According to r2SCAN+rVV10, monoclinic TaNi₂TeSe₂ (space group P2₁/m) has a real permittivity ε′ at 633 nm of 8.9 and an ε″(633 nm) of 11.

According to DFT (r2SCAN), hexagonal V₃InC₂ (space group P6₃/mmc) has a V–C nearest-neighbor distance of 1.99 Å and a V–In nearest-neighbor distance of 2.92 Å.

According to DFT (r2SCAN), HfZrSb (space group P4/nmm) has a Fermi-level density of states of 0.64 per eV per atom.

According to DFT (r2SCAN), orthorhombic KEr₂Cu₃Se₅ (space group Cmcm) has a VBM-referenced center of mass of the occupied Se 4p partial DOS of -3.28 eV.